DFT results

Within r2SCAN meta-GGA, a (100)-oriented surface of HgPd5Se (space group P4/mmm) (terminated by a half layer of Pd2Hg over Pd3Se) is found to have a surface energy of 1.16 J/m².
Within r2SCAN meta-GGA, Ti2Hf2C3 (space group C2/m) is found to have a N(EF) including spin-orbit coupling of 0.34 per eV per atom and an E_coh with spin-orbit coupling of 7.27 eV per atom.
Within r²SCAN with HSE06 band edges, substitutional Al on the Ge site in GeTe2O6 (space group P21/c) is found to have a PL band width W(300 K) for electron capture by the 0 state of 0.72 eV.
A native Se interstitial in SnSiSe3 (space group P21/c) was studied in r²SCAN+rVV10 with HSE06 band edges, where its no. of unpaired electrons for defect charge +2 equals 0.00, its no. of unpaired electrons for defect charge +1 equals 1, its no. of unpaired electrons for defect charge 0 equals 0.00 and its no. of unpaired electrons for defect charge -2 equals 0.00.
AlMg4 (space group Immm) was studied in r2SCAN meta-GGA, where its ΔHf equals 0.03 eV per atom.
AlVO4 (space group I-4) was studied in r2SCAN meta-GGA, where its ΔHf equals -2.82 eV per atom.
A (001)-oriented surface of ordered Sn0.25Ge0.75O2 (space group Immm) (terminated by 2 O over SnGe3O4, from the bulk band edges) was studied in r2SCAN meta-GGA, where its electron affinity χ equals 5.86 eV.
A (101)-oriented surface of RuTmB2 (space group Pnma) (terminated by TmRu over Tm) was studied in r2SCAN meta-GGA, where its surface energy equals 2.01 J/m².
Within r2SCAN meta-GGA, a (11-20)-oriented surface of dysprosium hexacyanocobaltate(III) (space group P63/mmc) (terminated by 2 C over 2 N and DyCoC2N2, from the bulk band edges) (remark: 4f levels left out) is found to have an electron affinity χ of 1.92 eV.
Within r²SCAN+rVV10, a (001)-oriented surface of Fe2Rb4S5 (space group P-1) (terminated by S over Rb) is found to have a perpendicular relaxation of the outermost sulfur atoms away from the slab's central plane of -0.08 angstrom.
Within r²SCAN+rVV10, a (001)-oriented surface of In2AgAsSe2 (space group I-4m2) (terminated by a half layer of Ag over Se) is found to have a surface energy of 0.32 J/m².
Substitutional Sm on the Na site in NaRbS (space group P4/nmm) was studied in DD-RSH-CAM (remark: further charges may be stable; 4f levels left out), where its (+/2+) double donor level above the valence band equals 3.87 eV and its (+/2+) double donor level below the conduction band equals 0.89 eV.
Te vacancy in ZnBeTe2 (space group Pmn21) (site 2a at 0 0.1 0.38) was studied in r²SCAN+rVV10 with HSE06 band edges (remark: further charges may be stable), where its (0/2+) transition level above the valence band equals 0.34 eV, its (0/2+) transition level below the conduction band equals 2.23 eV, its (2−/0) transition level above the valence band equals 1.61 eV and its (2−/0) transition level below the conduction band equals 0.97 eV.
Substitutional vanadium on the Sc site in ScCuS2 (space group P3m1) was studied in r²SCAN with HSE06 band edges, where its ZPL of the conduction-band-to-defect transition (initial charge state 0) equals 1.02 eV, its relaxation energy E_rel (electron capture, initial charge 0) equals 0.19 eV, its ⟨ħω⟩ (e⁻ capture, initial q = 0) equals 35 meV, its lower bound to the Huang-Rhys S factor for electron capture at a centre in charge state 0 equals 5.5, its classical energy barrier to non-radiative electron capture by the defect in charge state 0 equals 0.89 eV and its peak photon energy emitted if electron capture by the 0 charge state is radiative equals 0.83 eV.
Within r2SCAN meta-GGA, a (10-10)-oriented surface of OsZrAs (space group P-62m) (terminated by As over Zr and, on the other side, terminated by Os over OsZrAs) is found to have a surface energy averaged over both terminations of 1.81 J/m² and an azimuthally averaged mean surface stress (tensile > 0) of 3.0 N/m.
Substitutional Se on the Sb site in half-Heusler PtTbSb was studied in HSE06 hybrid DFT (remark: further charges may be stable; 4f levels left out), where its (0/+) donor level above the valence band equals 0.81 eV and its (0/+) donor level below the conduction band equals 0.00 eV.